crystal & symmetry & case & theory & remark & result \\
\hline
RuHfN$_{2}$ & P4/mmm & - & PET-OMat-S (machine-learned potential) & - & lowest optical-branch frequency at the BZ center (negative for an imaginary mode) -128.1 1/cm \\
MnPdCo & P$\bar{3}$m1 & - & MACE-MPA-0 (machine-learned potential) & not the ground state & lowest optical-branch frequency at the BZ center (negative for an imaginary mode) 51.99 1/cm \\
Co3Pd & Imm2 & - & MEAM (force field) & - & lowest optical-branch frequency at the BZ center (negative for an imaginary mode) 140.5 1/cm \\
Cu2GaAlO4 & P-3m1 & +3% biaxial strain in the (0001) plane & r2SCAN & - & lowest optical-branch frequency at the BZ center (negative for an imaginary mode) 61.84 1/cm \\
Na$_{2}$O & Pn$\bar{3}$m & under an applied pressure of 2 GPa & PET-OMat-S (machine-learned potential) & - & lowest optical-branch frequency at the BZ center (negative for an imaginary mode) -61.48 1/cm \\
wurtzite InN & P63mc & - & PBEsol & - & lowest optical-branch frequency at the BZ center (negative for an imaginary mode) 83.66 1/cm \\
Cu$_{4}$NH & P$\bar{4}$3m & - & PBEsol & - & lowest optical-branch frequency at the BZ center (negative for an imaginary mode) 68.75 1/cm \\
GaAl$_{5}$P$_{6}$ & P31m & -0.8% (0001) biaxial strain & GFN1-xTB (tight binding) & - & lowest optical-branch frequency at the BZ center (negative for an imaginary mode) 87.00 1/cm \\
ScB$_{7}$N$_{8}$ & Cm & - & PET-MAD-S 1.6+D3(BJ) (machine-learned potential) & - & lowest optical-branch frequency at the BZ center (negative for an imaginary mode) 98.37 1/cm \\
NbGaCGe & P3m1 & - & MACE-MPA-0 (machine-learned potential) & - & lowest optical-branch frequency at the BZ center (negative for an imaginary mode) 29.51 1/cm \\
Sc4InAl3N8 & C2/m & - & PBE & - & lowest optical-branch frequency at the BZ center (negative for an imaginary mode) 109.3 1/cm; orientationally averaged electronic relative permittivity ε$_{r}$,∞ 8.402 \\
InGa3Al2P6 & P-4m2 & -2% biaxial strain in the (110) plane & PBEsol & - & lowest optical-branch frequency at the BZ center (negative for an imaginary mode) 58.03 1/cm \\
Zn$_{3}$Cd$_{3}$S$_{5}$Se & P3m1 & - & PBEsol & - & lowest optical-branch frequency at the BZ center (negative for an imaginary mode) 27.55 1/cm \\
Sr$_{2}$N & R$\bar{3}$m & +0.8% uniaxial deformation along [0001] & WC & - & lowest optical-branch frequency at the BZ center (negative for an imaginary mode) 107.1 1/cm \\
HgCd$_{2}$SeTe$_{2}$ & I$\bar{4}$m2 & - & r2SCAN & - & lowest optical-branch frequency at the BZ center (negative for an imaginary mode) 24.12 1/cm \\
Ti$_{2}$PbCaO$_{5}$Se & Amm2 & - & PBE & - & lowest optical-branch frequency at the BZ center (negative for an imaginary mode) 41.78 1/cm \\
alpha-AlLiO$_{2}$ & R$\bar{3}$m & biaxially strained by +1% in the (0001) plane, cell otherwise fixed & PET-OMat-S (machine-learned potential) & - & lowest optical-branch frequency at the BZ center (negative for an imaginary mode) 215.9 1/cm \\
ordered InSe$_{0.5}$S$_{0.5}$ & P$\bar{6}$m2 & biaxially strained by +3% in the (0001) plane, cell otherwise fixed & PET-MAD-S 1.6+D3(BJ) (machine-learned potential) & - & lowest optical-branch frequency at the BZ center (negative for an imaginary mode) 18.67 1/cm \\
Ni$_{3}$Co$_{3}$Cu$_{2}$ & P4mm & - & EAM (force field) & - & lowest optical-branch frequency at the BZ center (negative for an imaginary mode) 145.6 1/cm \\
ordered Sn$_{0.25}$Ge$_{0.75}$ & Cmcm & - & PBE & - & lowest optical-branch frequency at the BZ center (negative for an imaginary mode) 44.47 1/cm \\
In$_{2}$Ag & Fm$\bar{3}$m & - & r2SCAN & - & lowest optical-branch frequency at the BZ center (negative for an imaginary mode) 103.5 1/cm \\
Nb$_{4}$ZrN$_{5}$ & I4/mmm & - & PET-OMat-S (machine-learned potential) & - & lowest optical-branch frequency at the BZ center (negative for an imaginary mode) 11.47 1/cm \\
BiMg & P$\bar{6}$m2 & +2% (0001) biaxial strain & LDA & - & lowest optical-branch frequency at the BZ center (negative for an imaginary mode) 127.8 1/cm \\
HfSiO$_{4}$ & P$\bar{4}$m2 & - & PBE & - & lowest optical-branch frequency at the BZ center (negative for an imaginary mode) -44.45 1/cm \\
PtNbSi$_{2}$ & Pmmm & - & PET-OMAD-S (machine-learned potential) & - & lowest optical-branch frequency at the BZ center (negative for an imaginary mode) 47.37 1/cm \\
rutile TiO$_{2}$ & P4$_{2}$/mnm & - & PET-OMat-S (machine-learned potential) & - & lowest optical-branch frequency at the BZ center (negative for an imaginary mode) -118.7 1/cm \\
B2 AlRu & Pm$\bar{3}$m & -1% (001) biaxial strain & PBEsol & - & lowest optical-branch frequency at the BZ center (negative for an imaginary mode) 327.1 1/cm \\
Ni$_{3}$Zr & Pm$\bar{3}$m & - & SevenNet-l3i5 (machine-learned potential) & - & lowest optical-branch frequency at the BZ center (negative for an imaginary mode) 139.6 1/cm \\
Ce2ZrO6 & Immm & - & PBE & - & lowest optical-branch frequency at the BZ center (negative for an imaginary mode) 45.88 1/cm; orientationally averaged electronic relative permittivity ε$_{r}$,∞ 7.323; n$_{∞}$ (orientational average) 2.706 \\
ZnCdSeTe & R3m & +0.5% uniaxial deformation along [1$\bar{1}$00] & PBEsol & - & lowest optical-branch frequency at the BZ center (negative for an imaginary mode) 38.10 1/cm \\
Ti$_{3}$Zr$_{2}$Ba$_{2}$O$_{12}$ & R$\bar{3}$ & - & rigid-ion Morse (force field) & - & lowest optical-branch frequency at the BZ center (negative for an imaginary mode) 95.95 1/cm \\
Y4AgHg2Ga & R-3m & - & MACE-MPA-0 (machine-learned potential) & - & lowest optical-branch frequency at the BZ center (negative for an imaginary mode) 44.25 1/cm \\